Simulation summary

C10H6Cl6CoN2 [P-4b2]; r²SCAN+rVV10; gap slope with pressure: -34.0 meV/GPa; computed gap slope with log volume: 0.59 eV; computed least direct gap slope with log volume: 0.59 eV; log moment slope with log volume: 0.02; hydrostatic bulk modulus: 17.3 GPa
hexagonal RbSnIO$_{6}$ [P6$_{3}$22, hexagonal]; r2SCAN; gap slope with pressure: 52.3 meV/GPa; computed gap slope with log volume: -2.10 eV; computed least direct gap slope with log volume: -2.55 eV; hydrostatic bulk modulus: 40.2 GPa
monoclinic MnTiV$_{4}$O$_{12}$ [C2, monoclinic]; r²SCAN+U; gap slope with pressure: -10.4 meV/GPa; computed gap slope with log volume: 0.50 eV; computed least direct gap slope with log volume: 0.50 eV; log moment slope with log volume: 0.08; hydrostatic bulk modulus: 48.5 GPa
BaLa4Si3O13 [P63]; r2SCAN; gap slope with pressure: 43.4 meV/GPa; computed gap slope with log volume: -5.26 eV; computed least direct gap slope with log volume: -5.26 eV; hydrostatic bulk modulus: 121 GPa
monoclinic Mn$_{4}$(C$_{2}$O$_{4}$)(PO$_{4}$)$_{2}$·2H$_{2}$O [P2$_{1}$/c, monoclinic]; r²SCAN+U+rVV10; gap slope with pressure: -78.1 meV/GPa; computed gap slope with log volume: 5.21 eV; computed least direct gap slope with log volume: 5.25 eV; log moment slope with log volume: 0.06; hydrostatic bulk modulus: 66.8 GPa
hexagonal La$_{2}$O$_{3}$; r2SCAN; gap slope with pressure: 3.5 meV/GPa; computed gap slope with log volume: -0.40 eV; computed least direct gap slope with log volume: -0.06 eV; hydrostatic bulk modulus: 116 GPa [measured: bulk modulus 113 GPa (A-type hexagonal)]
orthorhombic Ba$_{5}$P$_{2}$O$_{2}$ [Fmmm, orthorhombic]; r²SCAN+rVV10; gap slope with pressure: 6.0 meV/GPa; computed gap slope with log volume: -0.26 eV; computed least direct gap slope with log volume: -0.28 eV; hydrostatic bulk modulus: 42.7 GPa
In4SnSe7 [Pc]; r²SCAN+rVV10; gap slope with pressure: 62.4 meV/GPa; computed gap slope with log volume: -1.49 eV; computed least direct gap slope with log volume: -2.17 eV; hydrostatic bulk modulus: 23.9 GPa